Calculated properties

Ag-Au-Zn compound AgAu<sub>5</sub>Zn<sub>8</sub> (I-4) by r2SCAN -> first-neighbor distance r(Ag–Zn) 2.61 Å, first-neighbor distance r(Au–Zn) 2.62 Å
Ni-Pt-Bi compound NiPtBi<sub>6</sub> (C2/m) by r2SCAN+rVV10 -> first-neighbor distance r(Ni–Bi) 2.65 Å, first-neighbor distance r(Pt–Bi) 2.75 Å
silver plutonium oxide (Ag<sub>2</sub>Pu<sub>2</sub>O<sub>7</sub>) (C2/m) by r2SCAN+U -> first-neighbor distance r(Pu–O) 1.84 Å, first-neighbor distance r(Ag–O) 2.29 Å
lanthanum platinum copper antimonide (La<sub>2</sub>Pt<sub>3</sub>CuSb<sub>4</sub>) (P-4m2) by r2SCAN -> first-neighbor distance r(Pt–Sb) 2.62 Å, first-neighbor distance r(Cu–Sb) 2.68 Å, first-neighbor distance r(La–Pt) 3.41 Å
Ac2AuAs2O (C2/m) by r2SCAN -> d<sub>NN</sub>(As–As) 2.46 Å, first-neighbor distance r(Ac–O) 2.53 Å, first-neighbor distance r(Au–As) 2.54 Å
6H-Ba₃NdRu₂O₉ by r2SCAN -> first-neighbor distance r(Ru–O) 1.92 Å, first-neighbor distance r(Nd–O) 2.30 Å, first-neighbor distance r(Ba–O) 2.80 Å
cesium terbium holmium sulfide (Cs<sub>2</sub>TbHoS<sub>4</sub>) (P-3m1) by r2SCAN+rVV10 -> first-neighbor distance r(Ho–S) 2.75 Å, first-neighbor distance r(Tb–S) 2.77 Å, first-neighbor distance r(Cs–S) 3.45 Å
Zr-Ga compound ZrGa<sub>2</sub> (Imma) by r2SCAN -> d<sub>NN</sub>(Ga–Ga) 2.51 Å, first-neighbor distance r(Zr–Ga) 2.89 Å
neptunium vanadium iodide (NpVI<sub>6</sub>) (P-31m) by r2SCAN+U+rVV10 -> first-neighbor distance r(V–I) 2.86 Å, first-neighbor distance r(Np–I) 3.00 Å
Mg-Cu-Ga compound Mg<sub>2</sub>Cu<sub>5</sub>Ga<sub>4</sub> (Fmmm) by r2SCAN -> first-neighbor distance r(Cu–Ga) 2.45 Å, d<sub>NN</sub>(Cu–Cu) 2.49 Å, first-neighbor distance r(Mg–Cu) 2.77 Å
Mg3Cu5 (P4/mmm) by r2SCAN -> d<sub>NN</sub>(Cu–Cu) 2.48 Å, first-neighbor distance r(Mg–Cu) 2.70 Å
zinc manganese nitride (ZnMn<sub>10</sub>N<sub>8</sub>) (C2/m) by r2SCAN -> first-neighbor distance r(Mn–N) 1.97 Å, first-neighbor distance r(Zn–N) 2.10 Å
barium aluminum bromide (BaAl<sub>3</sub>Br<sub>12</sub>) (R3c) by r2SCAN+rVV10 -> first-neighbor distance r(Al–Br) 2.27 Å, first-neighbor distance r(Ba–Br) 3.29 Å
potassium ytterbium magnesium phosphide (K<sub>2</sub>YbMgP<sub>2</sub>) (P-4m2) by r2SCAN+rVV10 -> first-neighbor distance r(Mg–P) 2.73 Å, first-neighbor distance r(Yb–P) 2.73 Å, first-neighbor distance r(K–P) 3.33 Å
Cs2KRhOF5 (I4mm) by r2SCAN -> first-neighbor distance r(Rh–O) 1.83 Å, first-neighbor distance r(Rh–F) 1.98 Å, first-neighbor distance r(K–F) 2.56 Å, first-neighbor distance r(Cs–F) 3.22 Å
antiperovskite Tm<sub>3</sub>InN by r2SCAN -> first-neighbor distance r(Tm–N) 2.35 Å, first-neighbor distance r(Tm–In) 3.32 Å
barium scandium titanium oxide (Ba<sub>6</sub>Sc<sub>2</sub>Ti<sub>4</sub>O<sub>17</sub>) (P6<sub>3</sub>/mmc) by r2SCAN -> first-neighbor distance r(Ti–O) 1.76 Å, first-neighbor distance r(Sc–O) 2.09 Å, first-neighbor distance r(Ba–O) 2.54 Å
Ta<sub>2</sub>MoTe<sub>2</sub>S<sub>4</sub> (P3m1) by r2SCAN+rVV10 -> first-neighbor distance r(Ta–S) 2.48 Å, first-neighbor distance r(Mo–Te) 2.70 Å
KMoP<sub>2</sub>O<sub>7</sub> (P2<sub>1</sub>/c) by r2SCAN+U -> first-neighbor distance r(P–O) 1.49 Å, first-neighbor distance r(Mo–O) 2.07 Å, first-neighbor distance r(K–O) 2.73 Å
Zr2CoGa2 (C2/m) by r2SCAN -> first-neighbor distance r(Co–Ga) 2.37 Å, first-neighbor distance r(Zr–Co) 2.73 Å, first-neighbor distance r(Zr–Ga) 2.79 Å
tantalum gallium silicide (Ta<sub>3</sub>GaSi) (Cmmm) by r2SCAN -> d<sub>NN</sub>(Si–Si) 2.41 Å, d<sub>NN</sub>(Ga–Ga) 2.42 Å, first-neighbor distance r(Ta–Si) 2.55 Å, first-neighbor distance r(Ta–Ga) 2.63 Å
SrLaAuTe2Se (Cmcm) by r2SCAN+rVV10 -> first-neighbor distance r(Au–Se) 2.73 Å, first-neighbor distance r(Au–Te) 2.75 Å, first-neighbor distance r(La–Se) 3.03 Å, first-neighbor distance r(Sr–Se) 3.14 Å
Ba2HOI (C2/m) by r2SCAN+rVV10 -> first-neighbor distance r(Ba–O) 2.52 Å, first-neighbor distance r(Ba–H) 2.57 Å, first-neighbor distance r(Ba–I) 3.65 Å
barium platinum silicide (BaPt<sub>4</sub>Si<sub>4</sub>) (I4/m) by r2SCAN -> first-neighbor distance r(Pt–Si) 2.40 Å, first-neighbor distance r(Ba–Pt) 3.28 Å
zinc indium vanadium fluoride (ZnInVF<sub>6</sub>) (C2) by r2SCAN+U -> first-neighbor distance r(V–F) 1.92 Å, first-neighbor distance r(Zn–F) 2.02 Å, first-neighbor distance r(In–F) 2.69 Å
lanthanum palladium gold germanide (La<sub>2</sub>Pd<sub>4</sub>Au<sub>2</sub>Ge) (I4/mmm) by r2SCAN -> first-neighbor distance r(Pd–Ge) 2.45 Å, first-neighbor distance r(Au–Ge) 2.63 Å, first-neighbor distance r(La–Au) 3.17 Å
Gd<sub>2</sub>CoZnAs<sub>2</sub>O<sub>2</sub> (P-4m2) by r2SCAN -> first-neighbor distance r(Gd–O) 2.27 Å, first-neighbor distance r(Co–As) 2.49 Å, first-neighbor distance r(Zn–As) 2.49 Å
DyErO2S (P3m1) by r2SCAN -> first-neighbor distance r(Er–O) 2.24 Å, first-neighbor distance r(Dy–O) 2.25 Å, first-neighbor distance r(Er–S) 2.85 Å
hafnium manganese arsenide (HfMnAs) (Pnma) by r2SCAN -> first-neighbor distance r(Mn–As) 2.49 Å, first-neighbor distance r(Hf–As) 2.72 Å
barium cuprate (P3<sub>1</sub>21) by r2SCAN+U -> first-neighbor distance r(Cu–O) 1.87 Å, first-neighbor distance r(Ba–O) 2.65 Å
Hf<sub>2</sub>NiAsP (P6<sub>3</sub>/mmc) by r2SCAN -> first-neighbor distance r(Ni–As) 2.22 Å, first-neighbor distance r(Hf–P) 2.60 Å
cesium uranium neptunium sulfide (Cs<sub>2</sub>UNp<sub>2</sub>S<sub>6</sub>) (C2/m) by r2SCAN+rVV10 -> first-neighbor distance r(U–S) 2.72 Å, first-neighbor distance r(Np–S) 2.80 Å, first-neighbor distance r(Cs–S) 3.51 Å